Computed values

Sc$_2$PS (space group R$\bar{3}$m)
functional: r²SCAN
mean Sc Bader volume: 10.6 Å³
mean P Bader volume: 26.5 Å³
mean S Bader volume: 25.5 Å³

Y3Fe2CoNi6 (space group R-3m)
functional: r²SCAN
mean Y Bader volume: 14.6 Å³
mean Fe Bader volume: 12.8 Å³
mean Co Bader volume: 15.5 Å³
mean Ni Bader volume: 15.0 Å³

ullmannite-type IrSbSe
functional: r²SCAN
mean Ir Bader volume: 20.0 Å³
mean Sb Bader volume: 19.9 Å³
mean Se Bader volume: 20.5 Å³

W$_4$Rh$_5$Cu (space group Pmmm)
functional: r²SCAN
mean W Bader volume: 13.8 Å³
mean Rh Bader volume: 15.2 Å³
mean Cu Bader volume: 11.3 Å³

ScRh2Si2 (space group I4/mmm)
functional: r²SCAN
mean Sc Bader volume: 11.4 Å³
mean Rh Bader volume: 19.0 Å³
mean Si Bader volume: 13.7 Å³

Zr$_4$FePd (space group P4/mcc)
functional: r²SCAN
mean Zr Bader volume: 18.8 Å³
mean Fe Bader volume: 19.9 Å³
mean Pd Bader volume: 22.4 Å³

Cs$_4$Pb$_3$Cl$_{10}$ (space group I4/mmm)
functional: r2SCAN+rVV10
mean Cs Bader volume: 42.1 Å³
mean Pb Bader volume: 22.6 Å³
mean Cl Bader volume: 36.4 Å³

Nd(NO$_3$)$_3$·6H$_2$O (space group P$\bar{1}$)
functional: r2SCAN+rVV10
mean N Bader volume: 5.7 Å³
mean H Bader volume: 1.8 Å³
mean Nd Bader volume: 15.5 Å³
mean O Bader volume: 16.0 Å³

Mg$_8$Au$_2$Ga (space group C2/m)
functional: r²SCAN
mean Mg Bader volume: 7.9 Å³
mean Au Bader volume: 52.9 Å³
mean Ga Bader volume: 49.6 Å³

C11H19N4O4P (space group P-1)
functional: r2SCAN+rVV10
mean C Bader volume: 9.2 Å³
mean H Bader volume: 5.3 Å³
mean P Bader volume: 2.8 Å³
mean O Bader volume: 17.7 Å³
mean N Bader volume: 12.9 Å³

Mg$_5$PdSn (space group P4/mmm)
functional: r²SCAN
mean Mg Bader volume: 8.0 Å³
mean Pd Bader volume: 54.1 Å³
mean Sn Bader volume: 55.8 Å³

Ni2TiSi (space group P63/mmc)
functional: r²SCAN
mean Ni Bader volume: 13.3 Å³
mean Ti Bader volume: 9.5 Å³
mean Si Bader volume: 13.4 Å³

BaPdF$_4$ (space group I4/mcm)
functional: r²SCAN
mean Ba Bader volume: 23.9 Å³
mean Pd Bader volume: 18.6 Å³
mean F Bader volume: 14.9 Å³

K4Na2Fe(HF2)3F6 (space group P2)
functional: r2SCAN+U
mean K Bader volume: 19.2 Å³
mean Na Bader volume: 7.5 Å³
mean Fe Bader volume: 7.1 Å³
mean H Bader volume: 0.8 Å³
mean F Bader volume: 15.6 Å³

C26H27NO4 (space group P1)
functional: r2SCAN+rVV10
mean C Bader volume: 9.8 Å³
mean H Bader volume: 6.6 Å³
mean O Bader volume: 15.3 Å³
mean N Bader volume: 10.3 Å³

SrSn4 (space group Cmcm)
functional: r²SCAN
mean Sr Bader volume: 19.8 Å³
mean Sn Bader volume: 31.3 Å³

Zr2NbRu (space group P4/mmm)
functional: r²SCAN
mean Zr Bader volume: 14.9 Å³
mean Nb Bader volume: 23.0 Å³
mean Ru Bader volume: 22.5 Å³

Rb$_2$B$_{12}$H$_{12}$ (space group Fm$\bar{3}$)
functional: r²SCAN
mean Rb Bader volume: 27.7 Å³
mean B Bader volume: 6.7 Å³
mean H Bader volume: 11.5 Å³

K$_2$Zn(NH$_2$)$_4$ (space group P$\bar{1}$)
functional: r²SCAN
mean K Bader volume: 20.4 Å³
mean Zn Bader volume: 12.9 Å³
mean N Bader volume: 18.5 Å³
mean H Bader volume: 5.0 Å³

BaPt4B4 (space group I4/m)
functional: r²SCAN
mean Ba Bader volume: 22.4 Å³
mean Pt Bader volume: 19.0 Å³
mean B Bader volume: 7.3 Å³

hexagonal La$_2$O$_3$
functional: r²SCAN
mean La Bader volume: 18.8 Å³
mean O Bader volume: 14.8 Å³

Hf$_2$CoIrAs$_2$ (space group Pm)
functional: r²SCAN
mean Hf Bader volume: 13.7 Å³
mean Co Bader volume: 14.4 Å³
mean Ir Bader volume: 21.9 Å³
mean As Bader volume: 20.5 Å³

YNi$_2$Al$_{10}$ (space group Cmcm)
functional: r²SCAN
mean Y Bader volume: 15.8 Å³
mean Ni Bader volume: 22.5 Å³
mean Al Bader volume: 14.1 Å³

Ba$_2$BiUS$_6$ (space group C2/m)
functional: r2SCAN+rVV10
mean Ba Bader volume: 28.4 Å³
mean Bi Bader volume: 20.6 Å³
mean U Bader volume: 18.1 Å³
mean S Bader volume: 30.6 Å³